DFT results

LDA predicts that the (112̄0) surface plane of trigonal TiMoC (space group P3m1, No. 156) (4.5 Å slab) has a workfunction of 3.80 eV. MACE-MPA-0+D3(BJ) (machine-learned potential) predicts that rhombohedral BiSbSTe₂ (space group R3m, No. 160) has a bulk modulus of 39 GPa. PBEsol predicts that the (112̄0) surface plane of wurtzite magnesia (8.3 Å slab) has a mean distance to the closest neighbouring atom of 1.934 angstrom, a slab thickness between the outermost nuclei of 6.563 angstrom and a minimum interatomic distance of 1.903 angstrom. PBEsol predicts that the (110) surface plane of tetragonal MoB (molybdenum monoboride) (space group I4₁/amd, No. 141) (6.6 Å slab) has a surface formation energy of 3.03 J m-2. optB86b-vdW gives the (110) surface plane of B2 AuMg (18.4 Å slab) (remark: doubtful: it includes the strain energy of another functional's geometry) a surface formation energy of 1.05 J m-2. PET-OMat-S (machine-learned potential) predicts that tetragonal CoNi (space group P4/mmm, No. 123) has a volume per atom of 10.8 Å³/atom. PET-OMat-S (machine-learned potential) predicts that L10 PdPt has a bulk modulus of 204 GPa. PBE predicts that tetragonal WMnAs (space group P4/nmm, No. 129) has an E_form of 0.16 eV per atom. LDA gives the (112̄0) surface plane of rhombohedral Al₂PAs (space group R3m, No. 160) (3.9 Å slab) an E_vac − E_CBM of 3.97 eV. PET-OMat-S (machine-learned potential) gives a Nb-for-Zr substitution in trigonal Hf₂ZrBC₂ (space group P3m1, No. 156) (1 out of 4) an energy of substitution of 0.11 eV. r2SCAN gives the (001) surface plane of B27 iron monoboride (5.9 Å slab) a net magnetization of 1.09 μ_B/atom. PBE predicts that Ge substituting for As in RbKAs2F12 (space group P-1) (1 in 4) (remark: doubtful: it includes the strain energy of another functional's geometry) has an energy of substitution of 1.02 eV.